Simulation summary

| crystal | symmetry | case | theory | remark | result |
|---|---|---|---|---|---|
| bilayer of α-In2Se3-type Ga2Se3 (fourfold side down) in AbBcA BcCaB stacking | - | sites lettered from the bottom, anions in capitals | LDA | not checked against measurements; rough, as the gap is nearly or fully closed | valence band edge E_v relative to the vacuum above the top surface -6.169 eV; conduction band edge with respect to the vacuum level above the slab -6.104 eV |
| the Os2Al3-type Ru2Al3(110) / 7 atomic planes of Ta-terminated rock-salt TaN(111) / Os2Al3-type Ru2Al3(110) junction | - | listed from the bottom up, matched at 4:15:4 surface cells, strained by up to 3.2%, each crystal's close-packed rows turned from the last one's by 11° then 11° | r2SCAN | this method missed its lab check; an idealized interface | work of adhesion at the upper TaN/Ru₂Al₃ interface 4.62 J m⁻² |
| cleavage of the Si–N bond of Si(NH₂)₂-NH in cyclic Si(NH₂)₂NH(SiH₂NH)₂, a cluster model for silicon nitride, by aqueous HF₂⁻ | - | 3 further explicit waters, etchant at 1 mol/L, associative path | LC-ωPBE-D3(BJ)/SMD//B3LYP-D4 | this method missed its lab check; the change with temperature is unreliable; ωB97M-V's Si-N barriers are far below those from measured etch rates | log10 of the Eyring rate constant per bond (s⁻¹) at 80 °C and 1 M etchant 4.5 |
| dissociation of adsorbed SiH₃F into SiH₃* and F* on Si-terminated t-MoSi₂(112) (tetragonal) | - | - | optB88-vdW//rev-vdW-DF2 | not checked against measurements | reaction energy with each species adsorbed separately -1.12 eV |
| amorphous In-Ga-Zn oxide (In:Ga:Zn = 4:1:1) | - | Ga atom (bonded to 5 O; 3.41 Å from the defect) at an O vacancy holding one H (charge -1; as H on metal; the missing O was bonded to 2 In and 2 Ga; nearest metals Ga at 1.8 Å, Ga at 2.2 Å, In at 2.3 Å, In at 2.3 Å and Ga at 3.4 Å) | HSE06 on r2SCAN geometries | such values missed their lab check; a learned potential made the glass; the structure isn't a minimum in HSE06; it may ionize in a larger cell; metals trap two of the electrons, and in HSE06 such forms are almost never as stable as charge +1 | ⁷¹Ga quadrupole coupling constant (C_Q) 14.9 MHz |
| β-zirconium monosilicide | Cmcm, no. 63 | r2SCAN structure, axes c < a < b | HSE06 | - | average carrier speed at the Fermi level 7.18 ×10⁵ m/s |
| gaseous Pt(PF3)3 | - | name: tris(trifluorophosphine)platinum | binary-encounter-Bethe (BEB) theory on Hartree-Fock orbitals with an ωB97M-V threshold | not checked against measurements; Hartree-Fock's electronic state may differ from DFT's | maximum total EI cross section 19.9 Å²; electron ionization (EI) cross-section peak energy 107 eV |
| gas-phase reaction SnCl3(NHiPr) → SnHCl3 + HN=CMe2 | - | - | PBE0-D3(BJ) | not checked against measurements | reaction enthalpy at 298 K 93.7 kJ mol⁻¹; ΔS of reaction at T = 298 K and p = 1 bar 174 J/(mol K) |